Computed values

crystal  symmetry  case  theory  remark  result  lab value
cubic Mg₆GeO₈  #225  temperature: 300  Boltzmann equation in PET-MAD, on a structure that the potential relaxed and DFT didn't  -  average κ_L at 300 K (MLIP, BTE) 15.20 W/m-K; lattice thermal conductivity along the most conductive direction at 300 K from the Boltzmann transport equation with a machine-learned potential 15.20 W/m-K; phonon thermal conductivity κ_ph in the direction where it is lowest, from the Boltzmann equation with an ML potential at 300 K 15.20 W/m-K; κ_ph anisotropy ratio (max/min, 300 K, MLFF + BTE) 1.00; MLIP-BTE average κ_lat at 300 K with no isotope scattering 15.68 W/m-K; avg. phonon linewidth/frequency (300 K, BTE, ML potential) 1.08 %  -
rhombohedral Ga₃AsS₃ (112̄0)  #160  -  r2SCAN+rVV10  -  ionization energy 5.97 eV  -
hexagonal intermetallic Rh₃GaBi₂ (0001)  #189  -  r²SCAN  -  work function φ 4.22 eV  -
hexagonal CrMoSe₂S₂ (101̄3)  #187  -  r2SCAN+rVV10  -  surface formation energy 0.96 J m⁻²  -
monoclinic CaTiSiO₅  #14  element: Ca  a learned potential, harmonic, on a structure that the potential relaxed and DFT didn't  -  minimum optical mode frequency at Γ from a machine-learning force field (MLFF, imaginary modes negative) 76 cm⁻¹; maximum phonon frequency at Γ from a machine-learned interatomic potential (no NAC) 1029 cm⁻¹; lowest cell-doubling zone-boundary phonon frequency (MLIP, imaginary modes shown as negative) 49 cm⁻¹; imaginary soft-mode frequency from an ML potential (most negative value, 0 if none) 0 cm⁻¹; phonon ω_max (MLIP) 1081 cm⁻¹; ⟨ω_ph⟩ (ML potential) 447 cm⁻¹  -
hexagonal barium gallium oxide BaGa₂O₄  #173  -  r²SCAN  -  theoretical density 5.15 g/cm3; formation energy with respect to competing phases 6 meV atom⁻¹; atomization energy per atom 5.17 eV atom⁻¹  -
cubic Ni₂SiO₄  #227  temperature: 300, mass of: Ni, mass: 24.3  Boltzmann equation in r2SCAN+U, with Ni's mass set to 24.3  without scattering by spins  r2SCAN+U phonon thermal conductivity in the b direction at 300 K from the Boltzmann transport equation with one element's atomic mass changed 38.05 W/m-K; lattice thermal conductivity along the c axis at 300 K (BTE, r2SCAN+U, one element's mass altered) 38.05 W/m-K  -
monoclinic Ba₄Bi₂Cd₂O₁₀(O₂)  #8  -  r²SCAN  -  bulk modulus K 88 GPa  -
tetragonal intermetallic KPt₂Zn₂  #139  -  r²SCAN  -  bulk modulus K 86 GPa  -
LiGa2SbTe2  I-4m2  -  r2SCAN+rVV10  -  shear modulus G 18 GPa; E-modulus 48 GPa  -
Ba8PtTe5  R-3m  -  r2SCAN+rVV10  -  theoretical density 4.98 g/cm3; formation energy with respect to competing phases 53 meV atom⁻¹; atomization energy per atom 4.21 eV atom⁻¹; density of states at the Fermi energy 0.41 per eV per atom  -
dimorphite (As4S3)  Pnma  -  r2SCAN+rVV10  -  theoretical density 3.60 g/cm3; formation energy with respect to competing phases 14 meV atom⁻¹; atomization energy per atom 3.19 eV atom⁻¹  density 3.58 g/cm³ (dimorphite)
rhombohedral potassium lutetium magnesium sulfide KLuMg₆S₈  #166  -  HSE06  -  calculated band gap 3.82 eV  -
CoNiP6  C2/m  spin-orbit: if heavy  linear response in r2SCAN  -  λ_ep 0.49  -
monoclinic Sb₂Te  #11  -  rev-vdW-DF2  -  calculated band gap 0.00 eV  -
orthorhombic thallium gold sulfide TlAuS  #61  temperature: 300, mass of: S, mass: 79.0  Boltzmann equation in PET-MAD, on a structure that the potential relaxed and DFT didn't, with S's mass set to 79  -  mean relative phonon linewidth at 300 K (BTE, machine-learning potential, one element's mass changed) 9.00 %  -